Computed values

| crystal | space group | method | net magnetic moment [μB per atom] |
|---|---|---|---|
| Ra$_{4}$SrUO$_{8}$ | No. 5 | DFT (r2SCAN) | 0.0 |